Relaxed structures from a DFT study of MoO2Cl2 adsorbed on Si-terminated Mo3Si(110) precovered with 17.7 Mo per nm²

They can include metastable forms and reference structures, such as a clean host or a free molecule. Learned potentials proposed many of the starting structures, and made any amorphous part.

A slab (Cl2Mo73O2Si24), relaxed in rev-vdW-DF2 with the first 32 atoms held:
101
Lattice="11.9807 0 0 -3.9936 11.2955 0 0 0 25" pbc="T T F"
Si 5.99 0 6
Si 9.984 1.412 6
Si 1.997 2.824 6
Si 5.99 4.236 6
Si -1.997 5.648 6
Si 1.997 7.06 6
Si 5.99 8.472 6
Si -1.997 9.884 6
Mo 0.499 0.706 6.865
Mo 3.494 0.706 6.865
Mo -0.499 3.53 6.865
Mo 8.486 3.53 6.865
Mo 4.493 6.354 6.865
Mo 7.488 6.354 6.865
Mo 0.499 9.178 6.865
Mo 3.494 9.178 6.865
Mo 7.987 0.706 7.729
Mo 5.99 2.118 7.729
Mo 3.994 3.53 7.729
Mo 1.997 4.942 7.729
Mo 0 6.354 7.729
Mo -1.997 7.766 7.729
Mo 7.987 9.178 7.729
Mo 5.99 10.589 7.729
Mo 1.498 2.118 8.594
Mo 10.483 2.118 8.594
Mo 6.489 4.942 8.594
Mo 9.485 4.942 8.594
Mo 2.496 7.766 8.594
Mo 5.491 7.766 8.594
Mo -1.498 10.589 8.594
Mo 1.498 10.589 8.594
Si 0.009 0.005 9.442
Si 3.982 1.397 9.427
Si 8 2.837 9.424
Si -0.01 4.227 9.429
Si 3.998 5.659 9.436
Si 7.986 7.05 9.428
Si 0.001 8.482 9.432
Si 3.987 9.872 9.431
Mo 6.514 0.733 10.318
Mo 9.471 0.682 10.319
Mo 5.472 3.496 10.315
Mo 2.511 3.556 10.318
Mo 1.466 6.332 10.326
Mo -1.479 6.387 10.338
Mo -2.515 9.146 10.329
Mo 6.512 9.193 10.331
Mo 1.999 0.706 11.192
Mo 0.004 2.12 11.181
Mo 9.989 3.538 11.184
Mo 7.991 4.948 11.177
Mo 5.992 6.359 11.168
Mo 3.99 7.761 11.179
Mo 1.99 9.17 11.182
Mo 0.001 10.588 11.186
Mo 4.477 2.075 12.037
Mo 7.522 2.16 12.026
Mo 4.477 10.553 12.039
Mo 0.477 4.918 12.057
Mo 3.502 4.954 12.058
Mo 8.449 7.721 12.065
Mo -0.471 7.818 12.063
Mo 7.515 10.623 12.058
Si 9.993 1.43 12.863
Si 1.975 2.803 12.871
Si 6.024 4.272 12.852
Si 9.971 5.644 12.889
Si 2.017 7.079 12.892
Si 5.993 8.45 12.881
Si -1.988 9.885 12.873
Si 1.997 11.281 12.853
Mo 0.499 0.743 13.896
Mo 3.462 0.666 13.907
Mo -0.525 3.479 13.885
Mo 8.515 3.596 13.882
Mo 4.565 6.399 13.851
Mo 0.535 9.22 13.931
Mo 3.463 9.162 13.886
Mo 7.463 6.324 13.961
Mo 6.028 2.119 14.438
Mo 8.032 0.743 14.465
Mo 4.047 3.513 14.476
Mo 1.972 4.982 14.521
Mo -0.011 6.392 14.49
Mo -2.019 7.748 14.501
Mo 7.987 9.181 14.489
Mo 5.979 10.559 14.486
Mo 10.254 2.058 15.422
Mo 1.786 2.209 15.371
Mo -1.678 10.467 15.376
Mo 1.642 10.778 15.361
Mo 6.331 4.7 15.47
Mo 9.675 4.987 15.454
Mo 2.513 7.569 15.469
Mo 5.412 8.046 15.458
O 2.79 3.877 16.195
Mo 3.963 5.536 16.366
O 4.059 7.472 16.89
Cl 9.982 3.507 17.403
Cl 5.961 4.955 17.845

A slab (Cl2Mo73O2Si24), relaxed in rev-vdW-DF2 with the first 32 atoms held:
101
Lattice="11.9807 0 0 -3.9936 11.2955 0 0 0 25" pbc="T T F"
Si 5.99 0 6
Si 9.984 1.412 6
Si 1.997 2.824 6
Si 5.99 4.236 6
Si -1.997 5.648 6
Si 1.997 7.06 6
Si 5.99 8.472 6
Si -1.997 9.884 6
Mo 0.499 0.706 6.865
Mo 3.494 0.706 6.865
Mo -0.499 3.53 6.865
Mo 8.486 3.53 6.865
Mo 4.493 6.354 6.865
Mo 7.488 6.354 6.865
Mo 0.499 9.178 6.865
Mo 3.494 9.178 6.865
Mo 7.987 0.706 7.729
Mo 5.99 2.118 7.729
Mo 3.994 3.53 7.729
Mo 1.997 4.942 7.729
Mo 0 6.354 7.729
Mo -1.997 7.766 7.729
Mo 7.987 9.178 7.729
Mo 5.99 10.589 7.729
Mo 1.498 2.118 8.594
Mo 10.483 2.118 8.594
Mo 6.489 4.942 8.594
Mo 9.485 4.942 8.594
Mo 2.496 7.766 8.594
Mo 5.491 7.766 8.594
Mo -1.498 10.589 8.594
Mo 1.498 10.589 8.594
Si 0.006 0.01 9.43
Si 3.987 1.398 9.427
Si 7.991 2.834 9.427
Si -0.004 4.229 9.437
Si 4.002 5.658 9.432
Si 7.974 7.048 9.426
Si 0.009 8.483 9.43
Si 3.985 9.871 9.442
Mo 6.509 0.731 10.322
Mo 9.462 0.684 10.327
Mo 5.471 3.495 10.324
Mo 2.524 3.559 10.323
Mo 1.479 6.33 10.325
Mo -1.482 6.386 10.318
Mo -2.523 9.148 10.32
Mo 6.51 9.206 10.321
Mo 2.002 0.707 11.171
Mo 0.003 2.123 11.174
Mo 9.984 3.532 11.172
Mo 7.983 4.945 11.169
Mo 5.984 6.351 11.191
Mo 3.99 7.761 11.19
Mo 1.989 9.171 11.197
Mo -0.003 10.583 11.186
Mo 4.472 2.063 12.04
Mo 8.447 7.725 12.036
Mo 7.528 2.163 12.055
Mo 0.484 4.92 12.068
Mo 3.524 4.973 12.064
Mo -0.494 7.797 12.052
Mo 4.468 10.547 12.062
Mo 7.518 10.647 12.053
Si 9.993 1.421 12.853
Si 1.969 2.781 12.863
Si 6.016 4.238 12.86
Si 9.946 5.599 12.865
Si 2.016 7.071 12.887
Si 5.985 8.465 12.852
Si -2.008 9.912 12.857
Si 1.993 11.279 12.864
Mo 3.457 0.654 13.899
Mo 0.526 0.761 13.936
Mo -0.542 3.467 13.887
Mo 8.529 3.561 13.933
Mo 7.45 6.297 13.903
Mo 4.524 6.407 13.918
Mo 3.465 9.135 13.904
Mo 0.514 9.202 13.908
Mo 7.995 0.719 14.475
Mo 5.999 2.099 14.472
Mo 4.021 3.505 14.454
Mo 2.002 4.886 14.512
Mo -0.068 6.331 14.503
Mo -2.044 7.78 14.455
Mo 7.967 9.176 14.461
Mo 6.002 10.616 14.478
Mo 5.635 7.947 15.348
Mo 6.385 4.764 15.375
Mo 2.16 7.653 15.392
Mo -1.63 10.43 15.373
Mo 1.65 10.701 15.366
Mo 10.341 1.921 15.463
Mo 1.804 2.385 15.477
Mo 9.612 5.313 15.482
O 1.216 5.921 16.167
Mo -0.032 4.203 16.4
O 10.861 2.661 17.075
Cl 1.744 2.925 17.802
Cl -1.816 5.459 17.803

A slab (Cl2Mo73O2Si24), relaxed in rev-vdW-DF2 with the first 32 atoms held:
101
Lattice="11.9807 0 0 -3.9936 11.2955 0 0 0 25" pbc="T T F"
Si 5.99 0 6
Si 9.984 1.412 6
Si 1.997 2.824 6
Si 5.99 4.236 6
Si -1.997 5.648 6
Si 1.997 7.06 6
Si 5.99 8.472 6
Si -1.997 9.884 6
Mo 0.499 0.706 6.865
Mo 3.494 0.706 6.865
Mo -0.499 3.53 6.865
Mo 8.486 3.53 6.865
Mo 4.493 6.354 6.865
Mo 7.488 6.354 6.865
Mo 0.499 9.178 6.865
Mo 3.494 9.178 6.865
Mo 7.987 0.706 7.729
Mo 5.99 2.118 7.729
Mo 3.994 3.53 7.729
Mo 1.997 4.942 7.729
Mo 0 6.354 7.729
Mo -1.997 7.766 7.729
Mo 7.987 9.178 7.729
Mo 5.99 10.589 7.729
Mo 1.498 2.118 8.594
Mo 10.483 2.118 8.594
Mo 6.489 4.942 8.594
Mo 9.485 4.942 8.594
Mo 2.496 7.766 8.594
Mo 5.491 7.766 8.594
Mo -1.498 10.589 8.594
Mo 1.498 10.589 8.594
Si 0.003 0.009 9.429
Si 3.986 1.398 9.434
Si 7.998 2.838 9.428
Si -0.01 4.225 9.433
Si 3.999 5.663 9.439
Si 7.982 7.049 9.434
Si 0.011 8.481 9.428
Si 3.985 9.87 9.434
Mo 6.515 0.735 10.319
Mo 9.454 0.675 10.326
Mo 5.474 3.515 10.316
Mo 2.512 3.554 10.331
Mo 1.472 6.324 10.326
Mo -1.472 6.384 10.321
Mo -2.511 9.149 10.329
Mo 6.506 9.196 10.322
Mo 1.986 0.697 11.178
Mo 0 2.114 11.174
Mo 9.98 3.532 11.187
Mo 7.993 4.948 11.184
Mo 6.003 6.367 11.197
Mo 3.997 7.764 11.188
Mo 1.999 9.18 11.186
Mo -0.006 10.577 11.184
Mo 4.474 2.095 12.021
Mo 7.506 2.17 12.039
Mo 3.511 4.984 12.048
Mo 7.482 10.606 12.043
Mo 0.468 4.891 12.054
Mo 8.485 7.741 12.063
Mo -0.469 7.806 12.053
Mo 4.473 10.545 12.064
Si 1.999 11.283 12.847
Si 9.999 1.432 12.869
Si 1.962 2.8 12.876
Si 5.996 4.26 12.873
Si -1.986 5.64 12.872
Si 1.991 7.062 12.856
Si 5.97 8.455 12.918
Si -1.993 9.918 12.906
Mo 3.496 0.693 13.827
Mo 0.486 0.734 13.886
Mo -0.52 3.468 13.919
Mo 8.525 3.566 13.909
Mo 7.497 6.3 13.882
Mo 4.505 6.386 13.92
Mo 3.437 9.113 13.89
Mo 0.526 9.233 13.919
Mo 7.961 0.753 14.442
Mo 5.981 2.137 14.465
Mo 3.967 3.509 14.469
Mo 2 4.912 14.483
Mo 0.007 6.332 14.472
Mo -1.917 7.777 14.508
Mo 7.998 9.147 14.486
Mo 5.932 10.597 14.574
Mo 6.316 4.881 15.378
Mo 9.654 5.042 15.38
Mo 2.304 7.608 15.358
Mo 5.757 7.796 15.436
Mo 1.57 10.803 15.36
Mo 10.314 1.88 15.469
Mo 1.754 2.085 15.469
Mo -1.644 10.588 15.458
Mo 7.907 11.146 16.575
O 1.718 0.679 16.92
Cl -2.978 8.844 16.89
Cl 5.72 9.841 16.99
O 11.006 1.458 17.197

A slab (Cl2Mo73O2Si24), relaxed in rev-vdW-DF2 with the first 32 atoms held:
101
Lattice="11.9807 0 0 -3.9936 11.2955 0 0 0 25" pbc="T T F"
Si 5.99 0 6
Si 9.984 1.412 6
Si 1.997 2.824 6
Si 5.99 4.236 6
Si -1.997 5.648 6
Si 1.997 7.06 6
Si 5.99 8.472 6
Si -1.997 9.884 6
Mo 0.499 0.706 6.865
Mo 3.494 0.706 6.865
Mo -0.499 3.53 6.865
Mo 8.486 3.53 6.865
Mo 4.493 6.354 6.865
Mo 7.488 6.354 6.865
Mo 0.499 9.178 6.865
Mo 3.494 9.178 6.865
Mo 7.987 0.706 7.729
Mo 5.99 2.118 7.729
Mo 3.994 3.53 7.729
Mo 1.997 4.942 7.729
Mo 0 6.354 7.729
Mo -1.997 7.766 7.729
Mo 7.987 9.178 7.729
Mo 5.99 10.589 7.729
Mo 1.498 2.118 8.594
Mo 10.483 2.118 8.594
Mo 6.489 4.942 8.594
Mo 9.485 4.942 8.594
Mo 2.496 7.766 8.594
Mo 5.491 7.766 8.594
Mo -1.498 10.589 8.594
Mo 1.498 10.589 8.594
Si 0.005 0.002 9.439
Si 3.982 1.393 9.428
Si 8.001 2.84 9.425
Si -0.014 4.224 9.433
Si 3.999 5.664 9.438
Si 7.981 7.054 9.435
Si 0.006 8.481 9.427
Si 3.987 9.871 9.43
Mo 6.511 0.742 10.315
Mo 9.46 0.675 10.321
Mo 5.476 3.513 10.303
Mo 2.508 3.551 10.318
Mo 1.466 6.323 10.323
Mo -1.475 6.383 10.327
Mo -2.516 9.145 10.335
Mo 6.513 9.21 10.327
Mo 1.984 0.69 11.18
Mo -0.003 2.106 11.178
Mo 9.981 3.535 11.186
Mo 7.997 4.952 11.184
Mo 6.006 6.371 11.199
Mo 3.993 7.769 11.182
Mo 1.995 9.176 11.18
Mo -0.007 10.577 11.182
Mo 4.463 2.09 12.015
Mo 7.509 2.176 12.029
Mo 3.515 4.978 12.042
Mo 0.46 4.881 12.06
Mo 8.482 7.732 12.092
Mo -0.474 7.797 12.056
Mo 4.459 10.561 12.052
Mo 7.5 10.609 12.105
Si 10.01 1.452 12.849
Si 6.002 4.252 12.847
Si 1.996 11.285 12.845
Si 1.964 2.806 12.856
Si -1.995 5.641 12.887
Si 1.992 7.055 12.852
Si 5.954 8.473 12.87
Si -1.99 9.894 12.894
Mo 3.518 0.705 13.828
Mo 8.515 3.567 13.914
Mo 7.476 6.302 13.936
Mo 4.513 6.378 13.867
Mo 3.46 9.123 13.902
Mo 0.543 9.215 13.899
Mo 0.572 0.741 13.954
Mo -0.521 3.455 13.959
Mo 5.983 2.139 14.448
Mo 7.946 0.757 14.456
Mo 3.99 3.515 14.464
Mo 1.99 4.918 14.47
Mo -0.011 6.319 14.478
Mo 7.947 9.077 14.543
Mo 5.95 10.681 14.517
Mo -1.909 7.786 14.556
Mo 2.368 7.585 15.347
Mo 10.263 1.865 15.446
Mo 1.749 2.269 15.423
Mo 6.254 4.833 15.366
Mo 9.635 5.03 15.397
Mo 5.657 7.881 15.38
Mo -1.414 10.45 15.444
Mo 1.576 10.759 15.371
O -2.818 9.147 16.197
O 6.551 9.596 16.184
Mo 8.056 10.983 16.434
Cl 2.126 0.718 17.426
Cl 10.772 1.339 17.752

A slab (Cl2Mo73O2Si24), relaxed in rev-vdW-DF2 with the first 32 atoms held:
101
Lattice="11.9807 0 0 -3.9936 11.2955 0 0 0 25" pbc="T T F"
Si 5.99 0 6
Si 9.984 1.412 6
Si 1.997 2.824 6
Si 5.99 4.236 6
Si -1.997 5.648 6
Si 1.997 7.06 6
Si 5.99 8.472 6
Si -1.997 9.884 6
Mo 0.499 0.706 6.865
Mo 3.494 0.706 6.865
Mo -0.499 3.53 6.865
Mo 8.486 3.53 6.865
Mo 4.493 6.354 6.865
Mo 7.488 6.354 6.865
Mo 0.499 9.178 6.865
Mo 3.494 9.178 6.865
Mo 7.987 0.706 7.729
Mo 5.99 2.118 7.729
Mo 3.994 3.53 7.729
Mo 1.997 4.942 7.729
Mo 0 6.354 7.729
Mo -1.997 7.766 7.729
Mo 7.987 9.178 7.729
Mo 5.99 10.589 7.729
Mo 1.498 2.118 8.594
Mo 10.483 2.118 8.594
Mo 6.489 4.942 8.594
Mo 9.485 4.942 8.594
Mo 2.496 7.766 8.594
Mo 5.491 7.766 8.594
Mo -1.498 10.589 8.594
Mo 1.498 10.589 8.594
Si 0.009 0.013 9.435
Si 3.985 1.402 9.428
Si 7.993 2.835 9.43
Si -0.005 4.221 9.44
Si 4.003 5.659 9.434
Si 7.972 7.048 9.428
Si 0.009 8.486 9.433
Si 3.99 9.875 9.431
Mo 6.504 0.734 10.326
Mo 9.467 0.681 10.318
Mo 5.465 3.501 10.322
Mo 2.525 3.558 10.326
Mo 1.477 6.328 10.329
Mo -1.488 6.373 10.313
Mo -2.516 9.145 10.319
Mo 6.517 9.212 10.326
Mo 1.997 0.703 11.189
Mo 0 2.119 11.188
Mo 9.968 3.518 11.191
Mo 7.981 4.942 11.181
Mo 5.99 6.354 11.191
Mo 3.992 7.775 11.174
Mo 2.004 9.19 11.171
Mo 0.008 10.605 11.187
Mo 0.477 4.896 12.05
Mo 8.463 7.719 12.038
Mo -0.471 7.789 12.03
Mo 4.466 2.078 12.054
Mo 7.493 2.145 12.056
Mo 3.523 4.996 12.055
Mo 4.49 10.568 12.056
Mo 7.514 10.634 12.063
Si 10.017 1.428 12.896
Si 2 2.818 12.856
Si 5.982 4.255 12.876
Si 9.975 5.617 12.869
Si 2.03 7.076 12.867
Si 5.973 8.461 12.868
Si -1.993 9.893 12.854
Si 2.007 11.266 12.903
Mo 0.501 9.18 13.841
Mo 3.491 0.651 13.928
Mo 0.564 0.765 13.901
Mo -0.515 3.483 13.921
Mo 8.48 3.559 13.881
Mo 7.458 6.312 13.905
Mo 4.514 6.424 13.941
Mo 3.484 9.135 13.905
Mo 7.97 0.768 14.502
Mo 5.88 2.148 14.491
Mo 3.973 3.56 14.479
Mo 1.982 4.977 14.478
Mo -0.001 6.351 14.478
Mo -1.998 7.741 14.466
Mo 8.011 9.138 14.451
Mo 6.036 10.59 14.549
Mo 10.204 2.045 15.428
Mo 1.712 2.267 15.362
Mo 6.378 4.837 15.398
Mo 9.617 5.018 15.379
Mo 5.686 7.963 15.446
Mo -1.541 10.364 15.37
Mo 2.175 7.748 15.451
Mo 1.599 10.69 15.468
O 7.184 0.451 16.354
Mo 3.982 9.903 16.506
O 2.177 9.157 16.901
Cl 6.16 11.286 16.982
Cl 5.046 8.082 17.782
